DFT-r2SCAN gives Pd on C's site in 4H-SiC [P63mc] (4H polytype, hexagonal (h) C site, charge +2) an on-site force constant of Pd (softest direction) of 17.8 eV/Å², an on-site force constant of Pd (intermediate direction) of 17.8 eV/Å² and an on-site force constant of Pd (stiffest direction) of 18.4 eV/Å².